Computed values

| formula | space group | system | theory | remark | density of states within about 0.4 eV of the Fermi energy [states/eV per atom] |
|---|---|---|---|---|---|
| Al2 Li1 Pd1 | Fm-3m | Ni incorporated on the Pd sublattice (Ni_{Pd}), 25% Ni-doped | LDA+SOC | doubtful | 0.221 |
| Ge2 Si1 Sn1 | R3m | B incorporated on the Si sublattice (B_{Si}), 14.3% B-doped | DFT-LDA | - | 0.129 |
| Ge1 Mo1 Si3 W1 | P4mm | Zn incorporated on the Si sublattice (Zn_{Si}) (next to 4 Ge, 4 Mo, 1 Si and 1 W), 16.7% Zn-doped, under +2% (001) epitaxial strain | rev-vdW-DF2 | - | 0.374 |
| ThAu2 | P6/mmm | - | DFT-LDA | - | 0.687 |
| Al4 C5 Hf1 Zr1 | Cm | Sn incorporated on the Al sublattice (Sn_{Al}) (site 2 of 4), 1 in every 12 substituted | GGA-PBE | - | 0.102 |
| TaNbN | P31m | C substituting for N (site 2 of 2), 1 in 9 | r²SCAN | - | 0.349 |
| HfZrTiN3 | P3m1 | Nb substituting for Ti, 1 in 4 | rev-vdW-DF2 | - | 0.342 |
| Ge4 Ni7 Pd1 Si4 | Pm | In incorporated on the Ge sublattice (In_{Ge}) (site 2 of 4), 12.5% In-doped | r²SCAN | - | 0.285 |